{"formula": "Fe2(C2O4)(HPO4)2·4H2O", "sg": "P21/c, monoclinic", "xc": "r²SCAN+U+rVV10", "average Bader charge of Fe [e]": 2.03, "average Bader charge of H [e]": 0.65, "average Bader charge of C [e]": 1.76, "average Bader charge of P [e]": 3.89, "average Bader charge of O [e]": -1.37}